Calculated properties

compound	space group	system	functional	remark	result
V8Pt	-	(101) film, about 11 Å thick ({310} on the underlying cubic axes), with Nb for the outermost V	HSEsol	-	calculated bandgap energy 0.00 eV
(101)-oriented ZrTaC2 surface	#129	thickness t = 9.1 Å	HISS	doubtful: it includes the strain energy of another functional's geometry	specific surface energy 4.00 J/m²